First-principles data

Compound; Space group; Case; Theory; Calculated band-gap energy [eV]; experimental value
ZrV2Ga4; I4/mmm; -; HSE06; 0.00; -
Sn5GeS6; -; sheet; PBE0@PBE; 2.58; -
V2SnPtS7Te; Cm; -; HSE06; 0.00; -
Al5 Co1 Ni1; P4/mmm; -; HSE06; 0.00; -
AgAlTe2; P21/c; -; HSE06; 1.97; AgAlTe2 (chalcopyrite, I-42d): band gap = 2.27 eV (300 K)
Co1 Ge4 Ni1 Ru2 (010) surface; Cm; 7.5 Å thick; HSEsol; 0.00; -
ordered Cd0.6Hg0.4S0.6Se0.4 (100) surface; C2; 4.7 Å thick; HSE06; 2.88; -
La4 O1 Sn2 (100) surface; I4/mmm; 12.1 Å thick; r2SCAN+D3(BJ)-ATM; 0.00; -
Ag1 Ca2 Se4 Y1; P2/m; -; HSE06; 1.75; -
Ni3 Pt1 Sc4 (11-20) surface; R-3m; 4.5 Å thick; HSE06; 0.00; -
WMoO6; Pm; sheet, 2 layers; LDA; 0.76; -
Ag5 Bi1 Mg4 (110) surface; P4/mmm; 7.1 Å thick; r2SCAN+D4+SOC; 0.00; -
Ge3 Nb1 Ti4 (101) surface; I4/mcm; 6.8 Å thick; PBEsol; 0.00; -
Al3 Co1 Ga1 Ru1 Sc3; P-6; -; PBEsol; 0.00; -
AuAgSb; F-43m; (110) surface, 13.6 Å film; HSE06; 0.00; -
Au1 Co8 (001) surface; I4/mmm; 3.5 Å thick; PBEsol+DMFT; 0.00; -